Calculated properties

Calculations on RuSbO₄ in P2/c, #13 with r2SCAN shifted to the HSE06 gap yield a theoretical onset above band gap of 0.23 eV, an onset of direct absorption at 10 per μm of 2.32 eV, a direct absorption at 589 nm of 6.4 per μm and an efficiency of an ideal solar cell 0.5 μm thick by direct absorption of 20.4 %. With r2SCAN shifted to the HSE06 gap, we obtain for YS₂ in Pnma, #62 a theoretical onset above band gap of 1.73 eV, an onset of direct absorption at 10 per μm of 2.94 eV, a direct absorption at 589 nm of 0.00 per μm and an efficiency of an ideal solar cell 0.5 μm thick by direct absorption of 2.6 %. Calculations on Ra2BiAt in R-3m with r2SCAN+rVV10 shifted to the HSE06 gap yield a theoretical onset above band gap of 0.07 eV, an onset of direct absorption at 10 per μm of 1.79 eV, a direct absorption at 589 nm of 18 per μm and an efficiency of an ideal solar cell 0.5 μm thick by direct absorption of 30.6 %. With r2SCAN+rVV10 shifted to the HSE06 gap, we obtain for NaBiIn₄S₈ in R3m, #160 a theoretical onset above band gap of 1.25 eV, an onset of direct absorption at 10 per μm of 2.91 eV, a direct absorption at 589 nm of 2.0 per μm and an efficiency of an ideal solar cell 0.5 μm thick by direct absorption of 6.3 %.